{"compound": "a-HfO₂ with OH coverage of 6.7 nm⁻²", "system": "adsorbed product of the step O-Hf(NMe2)3* + H2O → O-Hf(NMe2)2(OH)* + HNMe2 (earlier: Hf(NMe2)4 binds at O-H and loses NMe2 as HNMe2), coverage 0.84 per nm²", "method": "r2SCAN on r2SCAN+rVV10 geometries", "remark": "one small patch, and a learned potential made the glass; the product may have lower forms", "shift of the vacuum level by the adsorbate (relative to the adsorbate-free surface) [eV]": -0.10}
{"compound": "OH-terminated α-cristobalite SiO₂(101) bearing 4.9 single Si–OH groups per square nanometer", "system": "intact adsorbed Ni(acac)2, coverage 0.61 per nm²", "method": "r2SCAN on r2SCAN+rVV10 geometries", "shift of the vacuum level by the adsorbate (relative to the adsorbate-free surface) [eV]": -0.77}